Simulation summary

At the RPBE ΔSCF on r²SCAN+rVV10 geometries level, a surface Ru atom (bonded to 9 Ru, and to Al and C of the adsorbate; 0.1 Å above the adsorbate-free surface's top heavy atom; one of 3 alike) beside intact adsorbed AlMe3 on bare Ru(0001) surface (adsorbate coverage of 0.99 per nm²) (remark: its lab check passed, but had no case like this; at best metastable, as a reacted form is lower) shows an EB(Ru 3d5/2) (EF = 0, calibrated to one experimental line) of 279.70 eV and a ΔBE(Ru 3d5/2) vs. the substrate peak of -0.29 eV. At the HSE06 level, an O vacancy holding one H in amorphous InGaZnO4 (cooled at 270 K/ps) (Fermi level at the conduction band minimum, against ½O2 and ½H2) (remark: a learned potential made the glass; not checked against measurements; some of its traps are shallow in r2SCAN, and may ionise in a larger cell) shows a site-to-site standard deviation of the formation energy in charge state -1 of 0.63 eV. According to r2SCAN, the As_N–H_i pair in α-GaN (charge +1, atom: As with 4 Ga at 2.27 to 2.28 Å, part of the defect) has a ground-state Bader charge of As of -0.93 e. According to r2SCAN, the Ni_i defect in c-BN (charge state +2, 2 unpaired electrons) (remark: rough, as a distortion around the defect is nearly unstable) has an on-site IFC of Ni (isotropic) of 42.9 eV/Å².